Q: What does revM06 give for Mn2GeBr6 (P-31m) (P-31m atomic arrangement with 67% mixed pairs)?
A: The largest single-site spin moment (m_max) is 4.608 Bohr magnetons.

Q: What does rev-vdW-DF2 give for BSF (Amm2)?
A: The formation enthalpy is -1.48 eV per atom.